We ran r2SCAN meta-GGA on a fluorine interstitial defect (F$_\text{i}$) in anosovite-type Ta$_3$N$_5$ (remark: the guest may have taken a host atom's site) and found that its closest fluorine–tantalum distance, charge state +5 is 2.15 angstrom.